Relaxed structures from a DFT study of randomly placed Ni atoms on Al sites in Ni3Al (Pm-3m); 2.9 per 100 lattice sites, or 12% of the Al sites, begun with parallel moments

They can include metastable forms, forms that only their symmetry keeps from distorting, and reference structures, such as a clean host or a free molecule. Many lattices were held, and may come from another functional. Learned potentials proposed many of the starting structures, and made any amorphous part.

A periodic cell (46 Al and 162 Ni atoms, net moment 2.4 μB), relaxed in PBEsol with the lattice free:
208
Lattice="0.0006 -10.5399 -7.0256 -0.0001 -7.026 10.5374 -14.0137 0.0005 0.0004" pbc="T T T"
Al -14.008 -10.534 -7.019
Ni -12.252 -10.535 -5.268
Ni -8.764 -10.541 -5.277
Ni -5.262 -10.54 -5.277
Ni -1.746 -10.535 -5.267
Ni -14.007 -8.78 -5.274
Ni -10.507 -8.757 -5.294
Ni -7.013 -8.763 -5.297
Ni -3.504 -8.78 -5.275
Ni -12.24 -12.315 -3.51
Ni -8.779 -12.31 -3.519
Ni -5.254 -12.294 -3.516
Ni -1.75 -12.298 -3.507
Al -14.006 -10.537 -3.508
Al -10.51 -10.528 -3.516
Al -7.013 -10.541 -3.519
Al -3.502 -10.539 -3.514
Ni -12.255 -8.773 -3.512
Ni -8.761 -8.774 -3.518
Ni -5.263 -8.782 -3.52
Ni -1.746 -8.781 -3.516
Al -14.009 -7.029 -3.526
Al -10.512 -7.026 -3.504
Al -7.008 -7.027 -3.509
Al -3.503 -7.028 -3.514
Ni -8.756 -5.276 -3.516
Ni -5.255 -14.048 -1.755
Ni -14.006 -12.302 -1.754
Ni -10.51 -12.31 -1.772
Ni -7.013 -12.296 -1.761
Ni -12.259 -10.538 -1.754
Ni -8.764 -10.538 -1.759
Ni -5.258 -10.538 -1.757
Ni -1.746 -10.54 -1.752
Ni -7.014 -8.785 -1.758
Ni -3.509 -8.78 -1.755
Ni -8.758 -7.025 -1.751
Ni -5.259 -7.028 -1.756
Ni -10.509 -5.274 -1.757
Ni -7.013 -5.271 -1.755
Ni -3.504 -5.274 -1.757
Ni -12.267 -3.514 -1.762
Ni -8.765 -3.52 -1.762
Ni -5.254 -3.517 -1.756
Ni -1.742 -3.512 -1.757
Ni -1.746 -14.055 -1.75
Ni -3.503 -12.295 -1.75
Ni -14.008 -8.765 -1.738
Ni -10.504 -8.778 -1.748
Ni -12.276 -7.026 -1.737
Ni -1.733 -7.029 -1.743
Ni -14.007 -5.287 -1.741
Al -10.512 -14.056 0.001
Al -7.013 -14.05 -0.008
Al -3.502 -14.055 0.003
Al -14.005 -14.047 0.003
Ni -12.251 -12.302 0.006
Ni -8.76 -12.298 0.004
Ni -5.267 -12.292 0.004
Ni -1.748 -12.294 0.005
Al -14.01 -10.545 0.001
Al -10.51 -10.54 0.004
Al -7.009 -10.539 -0.006
Al -3.504 -10.534 0.004
Ni -12.279 -8.765 0.003
Ni -8.753 -8.788 0.011
Ni -5.262 -8.786 0.006
Ni -1.732 -8.764 0
Ni -14.011 -7.023 -0.003
Al -10.503 -7.024 0.007
Al -7.009 -7.027 0.008
Al -3.51 -7.028 0.002
Ni -12.28 -5.283 -0.004
Ni -8.765 -5.267 0.006
Ni -5.255 -5.274 0.005
Ni -1.728 -5.289 -0.005
Al -14.01 -3.5 -0.002
Al -10.515 -3.517 -0.009
Al -7.011 -3.518 0.005
Al -3.498 -3.516 0
Ni -12.262 -1.757 -0.003
Ni -8.768 -1.765 -0.005
Ni -5.256 -1.759 -0.003
Ni -1.741 -1.75 -0.001
Al -10.513 -0.009 -0.003
Al -7.011 -0.012 -0.003
Ni -14.006 -15.825 1.739
Ni -14.008 -8.761 1.738
Ni -12.276 -7.028 1.742
Ni -1.729 -7.028 1.739
Ni 0.001 -5.285 1.74
Ni -10.501 -15.788 1.779
Ni -7.013 -15.788 1.778
Ni -3.51 -15.808 1.753
Ni -12.243 -14.052 1.777
Ni -1.748 -14.052 1.752
Ni -8.754 -14.05 1.791
Ni -5.279 -14.05 1.776
Ni -14.009 -12.297 1.756
Ni -10.505 -12.315 1.783
Ni -7.014 -12.302 1.792
Ni -3.504 -12.293 1.761
Ni -12.259 -10.54 1.758
Ni -8.739 -10.545 1.784
Ni -5.284 -10.541 1.783
Ni -1.746 -10.537 1.754
Ni -10.51 -8.785 1.76
Ni -7.013 -8.802 1.784
Ni -3.504 -8.784 1.76
Ni -8.762 -7.024 1.767
Ni -5.259 -7.027 1.764
Ni -10.517 -5.255 1.773
Ni -7.008 -5.264 1.766
Ni -3.497 -5.275 1.755
Ni -12.25 -3.513 1.774
Ni -8.784 -3.515 1.777
Ni -5.25 -3.512 1.757
Ni -1.744 -3.512 1.755
Ni -14.007 -1.756 1.764
Ni -10.518 -1.774 1.771
Ni -7.012 -1.76 1.755
Ni -3.497 -1.753 1.754
Ni -12.247 -15.795 3.511
Ni -8.758 -15.78 3.511
Ni -5.277 -15.792 3.507
Ni -1.748 -15.813 3.508
Ni -10.497 -14.052 3.512
Al -3.496 -14.054 3.509
Al -0.007 -14.056 3.505
Ni -7.014 -14.045 3.512
Ni -12.24 -12.315 3.511
Ni -8.746 -12.311 3.513
Ni -5.289 -12.297 3.511
Ni -1.753 -12.295 3.507
Ni -7.013 -10.551 3.513
Al -14.008 -10.538 3.513
Al -10.518 -10.532 3.514
Al -3.496 -10.538 3.512
Ni -12.267 -8.776 3.514
Ni -8.743 -8.798 3.515
Ni -5.276 -8.796 3.515
Ni -1.74 -8.778 3.513
Al -14.01 -7.024 3.516
Al -10.514 -7.035 3.515
Al -7.011 -7.009 3.515
Al -3.499 -7.028 3.515
Ni -12.252 -5.258 3.515
Ni -5.251 -5.264 3.518
Ni -1.742 -5.276 3.519
Ni -8.784 -5.246 3.514
Ni -10.516 -3.517 3.513
Al -7.002 -3.509 3.511
Al -3.501 -3.513 3.514
Al -0.006 -3.517 3.516
Ni -12.241 -14.051 5.241
Ni -5.278 -14.052 5.244
Ni -8.754 -14.049 5.233
Ni -10.506 -12.317 5.243
Ni -7.011 -12.302 5.232
Ni -8.738 -10.543 5.245
Ni -5.283 -10.542 5.245
Ni -7.013 -8.799 5.249
Ni -1.752 -14.053 5.263
Ni -3.502 -12.295 5.261
Ni 0 -12.301 5.262
Ni -12.26 -10.542 5.268
Ni -1.747 -10.541 5.27
Ni -14.008 -8.764 5.289
Ni -10.509 -8.783 5.268
Ni -3.505 -8.785 5.268
Ni -12.278 -7.027 5.287
Ni -8.761 -7.02 5.265
Ni -5.262 -7.024 5.269
Ni -1.728 -7.029 5.291
Ni -14.008 -5.286 5.289
Ni -10.51 -5.254 5.254
Ni -7.013 -5.259 5.266
Ni -3.503 -5.274 5.277
Ni -12.243 -3.514 5.252
Ni -8.78 -3.507 5.25
Ni -12.259 -12.306 7.016
Ni -5.265 -12.297 7.021
Ni -1.747 -12.301 7.019
Al -14.012 -10.55 7.023
Al -10.513 -10.54 7.016
Al -7.008 -10.541 7.031
Al -3.502 -10.538 7.021
Ni -12.278 -8.765 7.023
Ni -8.754 -8.786 7.019
Ni -5.261 -8.788 7.024
Ni -1.734 -8.769 7.026
Ni -14.008 -7.021 7.029
Al -10.504 -7.018 7.025
Al -7.009 -7.026 7.023
Al -3.511 -7.027 7.025
Ni -12.268 -5.278 7.028
Ni -8.762 -5.259 7.028
Ni -5.266 -5.266 7.026
Ni -1.731 -5.288 7.028
Ni -14.008 -8.761 8.761
Ni -10.509 -8.782 8.771
Ni -7.014 -8.789 8.782
Ni -3.504 -8.779 8.777
Ni -12.273 -7.022 8.765
Ni -8.757 -7.029 8.783
Ni -5.265 -7.028 8.781
Ni -1.732 -7.023 8.761
Al -3.502 -7.024 10.532

A periodic cell (46 Al and 162 Ni atoms, net moment 46 μB), relaxed in PBEsol with the lattice free:
208
Lattice="-10.5292 -7.0212 -3.5119 -7.0193 3.5122 10.5315 -3.5115 10.5332 -7.0211" pbc="T T T"
Ni -12.309 3.514 -8.754
Ni -10.541 5.267 -8.767
Ni -8.777 7.021 -8.772
Ni -12.309 1.77 -7.016
Ni -14.048 3.518 -7.013
Al -10.534 3.515 -7.016
Ni -12.324 5.268 -7.018
Ni -8.774 5.267 -7.017
Al -10.531 7.021 -7.018
Al -7.014 7.023 -7.02
Ni -5.256 8.783 -7.02
Ni -10.537 -1.761 -5.267
Ni -12.295 -0.004 -5.266
Ni -8.784 -0.004 -5.263
Ni -14.044 1.772 -5.28
Ni -10.54 1.756 -5.264
Ni -7.022 1.754 -5.264
Ni -15.792 3.513 -5.269
Ni -12.311 3.514 -5.281
Ni -8.778 3.512 -5.264
Ni -14.045 5.265 -5.29
Ni -10.537 5.27 -5.271
Ni -7.013 5.266 -5.263
Ni -12.313 7.021 -5.285
Ni -8.77 7.024 -5.266
Ni -5.254 7.024 -5.262
Ni -7.012 8.784 -5.264
Ni -3.509 8.793 -5.245
Ni -5.245 10.538 -5.244
Al -10.527 -7.017 -3.512
Al -10.535 -3.513 -3.514
Ni -12.292 -1.76 -3.505
Ni -8.783 -1.758 -3.505
Al -14.046 0.003 -3.521
Al -10.539 -0.004 -3.5
Al -7.017 0.003 -3.509
Ni -15.807 1.771 -3.512
Ni -12.294 1.755 -3.51
Ni -8.78 1.753 -3.509
Ni -5.243 1.77 -3.511
Al -14.04 3.512 -3.504
Al -10.537 3.513 -3.515
Al -7.022 3.509 -3.512
Ni -3.508 3.506 -3.512
Ni -5.244 5.248 -3.51
Ni -1.773 5.243 -3.511
Ni -15.811 5.254 -3.517
Ni -12.294 5.267 -3.511
Ni -8.774 5.27 -3.513
Al -14.049 7.018 -3.51
Al -10.534 7.022 -3.516
Al -7.007 7.025 -3.508
Al -3.51 7.016 -3.509
Ni -8.768 8.779 -3.512
Ni -5.246 8.795 -3.509
Al -7.023 10.539 -3.513
Ni -5.258 0.001 -1.755
Ni -10.534 1.755 -1.752
Ni -7.016 1.757 -1.757
Ni -3.504 1.77 -1.768
Ni -15.81 3.514 -1.773
Ni -12.29 3.514 -1.754
Ni -8.775 3.511 -1.76
Ni -5.245 3.508 -1.768
Ni -1.771 3.507 -1.769
Ni -3.509 5.247 -1.766
Ni -17.55 5.255 -1.78
Ni -14.046 5.269 -1.757
Ni -10.53 5.269 -1.758
Ni -7.013 5.263 -1.757
Ni -15.804 7.026 -1.763
Ni -12.288 7.023 -1.759
Ni -8.765 7.022 -1.754
Ni -5.261 7.021 -1.756
Ni -14.047 8.777 -1.761
Ni -10.527 8.779 -1.76
Ni -10.533 -5.262 -1.723
Ni -12.269 -3.512 -1.73
Ni -8.801 -3.51 -1.733
Ni -10.536 -1.765 -1.736
Ni -7.022 -1.756 -1.749
Ni -14.041 -1.744 -1.734
Ni -15.781 -0.001 -1.741
Ni -12.307 0 -1.738
Ni -8.777 0.002 -1.75
Ni -14.043 1.741 -1.743
Ni -7.013 8.796 -1.741
Ni -8.757 10.536 -1.745
Ni -7.017 12.277 -1.748
Ni -12.257 -5.267 0.003
Al -14.036 -3.521 0.005
Ni -10.538 -3.508 0.001
Ni -12.285 -1.753 0
Ni -8.794 -1.766 0.003
Ni -5.26 -1.754 0.003
Ni -14.043 -0.009 -0.002
Al -10.527 0.011 0
Al -7.021 0.001 0.006
Al -3.5 0.004 0.001
Ni -15.786 1.743 -0.004
Ni -12.305 1.743 -0.003
Ni -8.77 1.761 0
Ni -5.259 1.759 0.006
Ni -1.751 1.76 0.006
Al -17.548 3.512 0.001
Al -14.049 3.519 -0.005
Al -10.53 3.51 0.002
Al -7.013 3.51 -0.008
Al -3.509 3.512 0.019
Ni -19.303 5.271 -0.001
Ni -15.804 5.27 -0.001
Ni -12.286 5.27 -0.002
Ni -8.767 5.263 -0.003
Ni -5.26 5.263 0.004
Al -17.558 7.022 0.001
Al -14.043 7.027 0
Al -10.524 7.028 -0.005
Al -7.013 7.013 0.008
Ni -15.803 8.778 0.002
Ni -12.284 8.783 -0.006
Ni -8.752 8.797 -0.004
Al -10.532 10.54 -0.01
Ni -7.014 10.535 -0.008
Ni -8.757 12.28 -0.008
Ni -12.268 -3.51 1.734
Ni -10.534 -1.765 1.736
Ni -14.038 -1.74 1.732
Ni -15.78 0.001 1.731
Ni -12.302 0.003 1.733
Ni -14.046 1.74 1.733
Ni -12.291 3.513 1.75
Ni -10.523 8.783 1.748
Ni -7.018 8.792 1.74
Ni -8.756 10.538 1.735
Ni -10.524 12.291 1.75
Ni -7.021 -1.76 1.755
Ni -8.773 0.004 1.757
Ni -5.263 0 1.758
Ni -17.552 1.754 1.752
Ni -10.529 1.761 1.754
Ni -7.014 1.773 1.772
Ni -3.505 1.756 1.765
Ni -19.308 3.511 1.759
Ni -15.801 3.513 1.752
Ni -8.754 3.513 1.77
Ni -5.275 3.509 1.776
Ni -17.558 5.271 1.762
Ni -14.044 5.269 1.753
Ni -10.527 5.265 1.753
Ni -7.016 5.251 1.771
Ni -15.8 7.024 1.76
Ni -12.279 7.025 1.753
Ni -8.769 7.024 1.752
Ni -14.036 8.779 1.757
Ni -12.279 10.537 1.754
Al -14.039 -3.499 3.493
Ni -15.791 -1.751 3.501
Ni -12.289 -1.752 3.501
Ni -8.78 -1.759 3.505
Al -17.543 -0.004 3.499
Al -14.041 0.006 3.512
Al -10.533 0.003 3.5
Al -7.014 -0.005 3.513
Ni -15.798 1.753 3.508
Ni -12.289 1.757 3.506
Ni -8.757 1.774 3.508
Ni -5.275 1.769 3.51
Al -17.562 3.511 3.513
Al -14.045 3.508 3.505
Al -10.533 3.517 3.511
Ni -7.013 3.517 3.51
Ni -15.8 5.266 3.513
Ni -12.283 5.267 3.506
Ni -8.758 5.255 3.506
Ni -5.266 5.266 3.509
Al -14.034 7.023 3.515
Al -10.523 7.017 3.503
Al -7.028 7.031 3.507
Ni -12.273 8.777 3.51
Ni -8.773 8.781 3.507
Al -10.522 10.536 3.512
Ni -7.018 1.772 5.247
Ni -8.756 3.512 5.248
Ni -5.276 3.514 5.246
Ni -7.016 5.255 5.245
Ni -15.791 -3.505 5.257
Ni -17.546 -1.753 5.259
Ni -14.043 -1.751 5.262
Ni -15.797 0 5.265
Ni -12.288 0.002 5.264
Ni -8.774 0.001 5.256
Ni -14.043 1.758 5.268
Ni -10.529 1.759 5.258
Ni -12.283 3.512 5.264
Ni -10.526 5.279 5.276
Ni -12.263 7.019 5.28
Ni -8.786 7.021 5.274
Ni -10.525 8.758 5.28
Ni -15.802 -1.754 7.023
Al -14.045 0.002 7.028
Al -10.53 -0.001 7.02
Ni -12.282 1.757 7.022
Ni -8.771 1.758 7.016
Al -10.522 3.507 7.015
Al -7.017 3.513 7.02
Ni -8.784 5.28 7.017
Ni -10.523 1.757 8.776
Ni -8.77 3.514 8.774

A periodic cell (46 Al and 162 Ni atoms, net moment 45.4 μB), relaxed in PBEsol with the lattice free:
208
Lattice="-3.5141 10.528 0.0003 0.001 -0.0001 -14.0303 -14.0597 -3.5105 0.0009" pbc="T T T"
Al -7.027 7.01 -14.027
Ni -14.066 -1.754 -12.284
Ni -10.537 -1.75 -12.282
Ni -7.018 -1.731 -12.303
Ni -12.306 -0.004 -12.28
Ni -8.762 0.001 -12.295
Ni -5.264 0.001 -12.316
Ni -1.782 0.003 -12.302
Ni -14.068 1.748 -12.282
Ni -10.542 1.747 -12.281
Ni -7.021 1.733 -12.303
Ni -3.521 1.75 -12.317
Ni -15.827 3.512 -12.281
Ni -12.302 3.502 -12.276
Ni -8.779 3.503 -12.286
Ni -5.251 3.503 -12.306
Ni -1.787 3.505 -12.302
Ni -3.522 5.249 -12.301
Ni -14.057 5.264 -12.277
Ni -10.535 5.259 -12.283
Ni -7.026 5.257 -12.285
Ni -15.814 7.025 -12.276
Ni -12.289 7.021 -12.286
Ni -8.782 7.016 -12.288
Ni -5.275 7.022 -12.285
Ni -7.031 8.794 -12.306
Ni -3.522 8.785 -12.283
Ni -12.305 -1.752 -10.528
Ni -8.777 -1.751 -10.526
Al -14.067 -0.002 -10.534
Al -10.542 -0.001 -10.524
Al -7.022 0 -10.519
Al -3.518 0.001 -10.524
Al -0.007 0.005 -10.525
Ni -12.305 1.749 -10.526
Ni -8.778 1.751 -10.527
Ni -5.266 1.752 -10.528
Ni -1.768 1.756 -10.53
Al -14.061 3.506 -10.521
Al -10.542 3.507 -10.524
Al -7.025 3.504 -10.531
Al -3.514 3.507 -10.519
Ni -15.82 5.263 -10.523
Ni -12.297 5.265 -10.524
Ni -8.783 5.261 -10.533
Ni -5.269 5.256 -10.531
Ni -1.764 5.257 -10.527
Al -14.055 7.02 -10.524
Al -10.539 7.021 -10.528
Al -7.029 7.02 -10.529
Al -3.518 7.017 -10.528
Ni -8.783 8.78 -10.529
Ni -5.28 8.78 -10.53
Ni -10.541 -1.751 -8.766
Ni -7.019 -1.754 -8.768
Ni -14.065 -1.738 -8.752
Ni -12.32 -0.002 -8.751
Ni -8.78 0.001 -8.768
Ni -5.267 0.003 -8.768
Ni -1.759 0 -8.765
Ni -14.063 1.734 -8.75
Ni -10.539 1.749 -8.766
Ni -7.023 1.754 -8.771
Ni -3.518 1.757 -8.764
Ni -15.818 3.507 -8.765
Ni -12.303 3.51 -8.765
Ni -8.785 3.506 -8.768
Ni -5.271 3.505 -8.768
Ni -1.745 3.506 -8.752
Ni -14.061 5.267 -8.766
Ni -10.539 5.266 -8.766
Ni -7.027 5.261 -8.772
Ni -3.52 5.258 -8.765
Ni -15.823 7.019 -8.767
Ni -12.297 7.025 -8.766
Ni -8.782 7.021 -8.77
Ni -5.275 7.016 -8.773
Ni -7.03 8.774 -8.769
Ni -3.52 8.772 -8.77
Ni -8.778 -1.75 -7.01
Ni -12.323 -1.735 -7.011
Ni -14.061 -0.001 -7.013
Al -10.532 -0.001 -7.01
Al -7.024 0 -7.021
Al -3.514 0.001 -7.005
Ni -15.801 1.734 -7.011
Ni -12.318 1.734 -7.011
Ni -8.779 1.751 -7.01
Ni -5.274 1.754 -7.008
Ni -1.744 1.772 -7.01
Al -14.059 3.516 -7.013
Al -10.544 3.504 -7.012
Al -7.029 3.508 -7.006
Al -3.525 3.51 -7.012
Ni -15.822 5.262 -7.011
Ni -12.299 5.269 -7.008
Ni -8.78 5.265 -7.007
Ni -5.28 5.264 -7.01
Al -14.061 7.024 -7.012
Al -10.535 7.022 -7.005
Al -7.029 7.017 -7.019
Al -3.519 7.014 -7.009
Ni -8.78 8.775 -7.011
Ni -5.277 8.768 -7.01
Al -3.517 10.522 -7.013
Ni -14.066 -1.738 -5.272
Ni -10.542 -1.749 -5.255
Ni -12.321 -0.002 -5.272
Ni -1.76 0.003 -5.256
Ni -14.062 1.734 -5.275
Ni -10.535 1.745 -5.254
Ni -3.519 1.758 -5.255
Ni -15.817 3.507 -5.257
Ni -12.3 3.508 -5.261
Ni -1.747 3.509 -5.273
Ni -14.059 5.266 -5.258
Ni -10.538 5.264 -5.251
Ni -3.521 5.262 -5.256
Ni -15.823 7.019 -5.258
Ni -12.294 7.022 -5.251
Ni -3.519 8.77 -5.252
Ni -7.021 -1.738 -5.236
Ni -8.762 -0.004 -5.243
Ni -5.283 0.002 -5.238
Ni -7.022 1.73 -5.235
Ni -8.776 3.505 -5.246
Ni -5.28 3.508 -5.248
Ni -7.028 5.282 -5.233
Ni -8.766 7.022 -5.232
Ni -5.294 7.019 -5.234
Ni -7.03 8.761 -5.234
Ni -12.309 -1.752 -3.501
Ni -8.759 -1.733 -3.503
Al -14.067 0 -3.495
Al -10.549 -0.003 -3.506
Ni -7.014 -0.011 -3.497
Al -3.512 0.007 -3.505
Al -0.009 0.003 -3.505
Ni -12.304 1.749 -3.503
Ni -8.756 1.727 -3.501
Ni -5.287 1.733 -3.501
Ni -1.768 1.76 -3.502
Al -14.06 3.505 -3.508
Al -10.534 3.503 -3.505
Al -7.024 3.505 -3.498
Al -3.523 3.509 -3.512
Ni -15.817 5.264 -3.505
Ni -12.296 5.261 -3.505
Ni -8.763 5.283 -3.497
Ni -5.288 5.279 -3.499
Ni -1.765 5.257 -3.504
Al -14.053 7.022 -3.505
Al -10.546 7.014 -3.501
Ni -7.035 7.033 -3.496
Al -3.511 7.018 -3.502
Ni -8.787 8.781 -3.5
Ni -5.296 8.762 -3.499
Ni -10.54 -1.748 -1.755
Ni -7.02 -1.722 -1.751
Ni -12.307 -0.003 -1.753
Ni -8.748 -0.003 -1.754
Ni -10.539 1.742 -1.756
Ni -15.825 3.512 -1.751
Ni -12.299 3.5 -1.755
Ni -8.773 3.5 -1.756
Ni -14.056 5.263 -1.754
Ni -10.535 5.259 -1.756
Ni -7.028 5.28 -1.766
Ni -15.814 7.026 -1.755
Ni -12.289 7.02 -1.752
Ni -8.77 7.018 -1.766
Ni -5.293 7.028 -1.766
Ni -3.519 8.784 -1.755
Ni -14.068 -1.753 -1.747
Ni -5.276 0 -1.737
Ni -1.783 0.006 -1.736
Ni -14.068 1.748 -1.749
Ni -7.02 1.717 -1.748
Ni -3.522 1.75 -1.725
Ni -5.259 3.506 -1.738
Ni -1.791 3.507 -1.731
Ni -3.524 5.253 -1.739
Ni -7.03 8.778 -1.748
Al -14.055 -3.503 0
Ni -12.3 -1.754 -0.003
Ni -8.761 -1.732 -0.006
Al -14.063 -0.003 -0.001
Al -10.547 -0.001 -0.003
Ni -7.019 0.002 -0.007
Ni -3.526 -0.001 -0.015
Ni -12.304 1.749 -0.003
Ni -8.761 1.729 -0.005
Ni -5.262 1.736 -0.006
Ni -1.799 1.751 -0.005
Al -14.064 3.505 -0.001
Al -10.54 3.498 -0.002
Al -7.03 3.51 -0.009
Ni -3.522 3.501 -0.003
Ni -15.818 5.27 -0.003
Ni -12.296 5.259 -0.006
Ni -8.78 5.261 -0.007
Ni -5.259 5.251 -0.005
Ni -1.787 5.252 -0.004
Al -14.051 7.022 -0.001
Al -10.535 7.014 -0.007
Al -3.524 7.036 -0.006
Ni -8.784 8.802 -0.005
Ni -5.296 8.794 -0.005
